## Zn$_2$(BO$_3$)(OH)·H$_2$O [No. 1]
r²SCAN+rVV10 results
computed bandgap energy: 3.7 eV

## lithium actinium titanium oxide LiAc$_4$Ti$_3$O$_{12}$ [No. 2]
r²SCAN+U results
volume per atom: 13 Å³ per atom

## intermetallic HfNiGa$_4$ [No. 63]
r2SCAN results
hafnium 5d occupation number per atom: 3.1
centroid of the occupied Hf 5d PDOS (E$_F$ = 0): -2.98 eV
nickel 3d occupation number per atom: 8.9
centroid of the occupied Ni 3d PDOS (E$_F$ = 0): -2.82 eV
gallium 4s occupation number per atom: 1.0
centroid of the occupied Ga 4s PDOS (E$_F$ = 0): -7.29 eV

## intermetallic Zr$_3$MnPd$_{12}$ [No. 123]
r2SCAN results
shear modulus G: 82.0 GPa
Young's modulus: 213 GPa
Poisson coefficient: 0.30
ρ: 10.6 g/cm3
bulk modulus under hydrostatic loading: 177 GPa
A^U: 0.32